First-principles data

formula	space group	method	remark	result
Li2SrSnS4	#121	r2SCAN	-	mean electron mass 0.80 m_e
MgMnTeO6	#163	r2SCAN+U	-	shear modulus 78.2 GPa; Young's modulus 197 GPa; Poisson ratio 0.26; density 5.19 g/cm³; hydrostatic bulk modulus 126 GPa; universal anisotropy index 0.65
Y2MgPt3Ge4	#115	r2SCAN	metallic, and in good metals electrons carry most of the heat	bulk over shear modulus 3.18; longitudinal sound speed 4.28 km/s; transverse sound speed 2.01 km/s; mean sound speed 2.26 km/s; Debye temperature 254 K; minimum lattice thermal conductivity 0.66 W/(m K)
CsRbIn2Br8	I-4	r2SCAN+rVV10	-	quadrupole coupling size (Rb) 1.19 MHz; highest NQR line (Rb) 0.593 MHz
SrPd4P2	P42/mnm	r2SCAN	metallic, and in good metals electrons carry most of the heat	electronic thermal conductivity by Wiedemann Franz at 300 K 15 W/(m K); bulk over shear modulus 2.88; longitudinal sound speed 4.70 km/s; transverse sound speed 2.29 km/s; mean sound speed 2.57 km/s; Debye temperature 299 K; minimum lattice thermal conductivity 0.79 W/(m K)
La2Sc2Sb2P	I4/mmm	r2SCAN+rVV10	-	electrons per atom (filled shells, La 5d) 2.2; band centre from the Fermi level (filled shells, La 5d) -2.18 eV; electrons per atom (filled shells, La 4f) 0.1; band centre from the Fermi level (filled shells, La 4f) -1.91 eV; electrons per atom (filled shells, Sc 3d) 1.9; band centre from the Fermi level (filled shells, Sc 3d) -2.58 eV
CaSnN2	#33	r2SCAN	-	elastic constant (C44) 61.3 GPa; elastic constant (C55) 39.5 GPa; elastic constant (C66) 54.9 GPa
Li5Hg3	Cmmm	r2SCAN	-	mean Bader charge (Li) 0.85 e; mean Bader charge (Hg) -1.42 e
Zn2NiSeO6	#15	r2SCAN+U shifted to the HSE06 gap	-	computed onset above band gap 0.84 eV; onset of direct absorption at 10 per μm 4.08 eV; direct absorption at 589 nm 0.00 per μm; efficiency of an ideal solar cell 0.5 μm thick by direct absorption 2.3 %
NiN2S2	#12	r2SCAN+rVV10	-	energy above hull 96 meV/atom; cohesive energy 4.33 eV/atom; density 2.78 g/cm³
Sc2AgAl3	P-6m2	r2SCAN	-	field gradient Vzz (Sc) -2.73 ×10²¹ V/m²; field gradient's asymmetry (Sc) 0.00; quadrupole coupling size (Sc) 14.5 MHz; highest NQR line (Sc) 3.11 MHz; field gradient Vzz (Ag) 8.35 ×10²¹ V/m²; field gradient's asymmetry (Ag) 0.00
Zr2CO	#166	r2SCAN	metallic, and in good metals electrons carry most of the heat	electronic thermal conductivity by Wiedemann Franz at 300 K 43 W/(m K); bulk over shear modulus 1.73; longitudinal sound speed 7.33 km/s; transverse sound speed 4.19 km/s; mean sound speed 4.65 km/s; Debye temperature 594 K; minimum lattice thermal conductivity 1.6 W/(m K)
C3H5N5O3Zn	Cc	r2SCAN+rVV10	-	energy of formation -0.6 eV/atom
V4Mo3Mn	#123	r2SCAN	-	plasma frequency 4.95 eV; rms Fermi velocity 4.73 ×10⁵ m/s; resistivity times mean free path 10.2 ×10⁻¹⁶ Ω m²; lowest plasma frequency 2.68 eV; highest plasma frequency 5.75 eV; resistivity times mean free path along best axis 7.68 ×10⁻¹⁶ Ω m²
Mn3Co	Immm	r2SCAN+SOC	-	orbital moments (spins along a, Co) 0.049 μB; orbital moments (spins along b, Co) 0.048 μB
Li7B18Cl	Amm2	r2SCAN	-	hole mass (along a) 0.21 m_e; hole mass (along c) 0.43 m_e; hole mass (along b) 0.74 m_e
Ba3Ga2	#176	r2SCAN	-	energy of formation -0.3 eV/atom
AgMg2NpO6	#146	r2SCAN shifted to the HSE06 gap	-	refractive index at 589 nm (across c) 3.67; refractive index at 589 nm (along c) 3.51
BaAgTe2	P4/nmm	r2SCAN+rVV10	-	nearest neighbours (Ag–Te) 2.91 Å; nearest neighbours (Te–Te) 3.33 Å; nearest neighbours (Ba–Te) 3.47 Å
Sr2NdCu2NbO8	I4/mcm	r2SCAN	-	shear modulus 79.1 GPa; Young's modulus 201 GPa; Poisson ratio 0.27; density 6.29 g/cm³; hydrostatic bulk modulus 141 GPa; universal anisotropy index 0.34
Li4CdO3	#166	r2SCAN	-	mean electron mass 0.64 m_e
Cu9ZnAl2	P4/mmm	r2SCAN	-	resistivity times mean free path along worst axis 8.59 ×10⁻¹⁶ Ω m²
YCoIn5	#123	r2SCAN	-	interband ε2 (0.5 eV) 37; interband ε2 (0.75 eV) 36; interband ε2 (1 eV) 29; interband ε2 (1.25 eV) 26; interband ε2 (1.5 eV) 26; interband ε2 (2 eV) 39
BaPdAgSb2	#119	r2SCAN+rVV10	-	mean Bader charge (Ba) 1.30 e; mean Bader charge (Pd) -0.51 e; mean Bader charge (Ag) -0.16 e; mean Bader charge (Sb) -0.31 e
Hf2ZrCo	#62	r2SCAN	-	mean Bader basin volume (Hf) 19.7 Å³; mean Bader basin volume (Zr) 17.9 Å³; mean Bader basin volume (Co) 21.1 Å³
C10H17NO3S	P-1	r2SCAN+rVV10	-	quadrupole coupling size (S) 1.50 MHz; highest NQR line (S) 0.751 MHz
C14 FeBe2	P63/mmc	r2SCAN	-	mean Bader charge (Fe) -0.56 e; mean Bader charge (Be) 1.28 e
Cs2TlGe2I7	C2/m	r2SCAN+rVV10	-	nearest neighbours (Ge–I) 2.82 Å; nearest neighbours (Cs–I) 3.80 Å; nearest neighbours (Tl–I) 4.01 Å
La2IrSi2	#12	r2SCAN	-	mean Bader charge (La) 1.46 e; mean Bader charge (Ir) -1.72 e; mean Bader charge (Si) -0.60 e
Sr2Ga2Ge3	#63	r2SCAN	-	nearest neighbours (Ge–Ge) 2.55 Å; nearest neighbours (Ga–Ge) 2.64 Å; nearest neighbours (Sr–Ge) 3.28 Å
La2YAl3	Cmmm	r2SCAN	-	absorption of a small sphere in water (400 to 700 nm) 13 μm²/μm³; absorption of a small sphere in water (700 to 1350 nm) 3.0 μm²/μm³
MgAu4Zn2In	#166	r2SCAN	-	energy of formation -0.3 eV/atom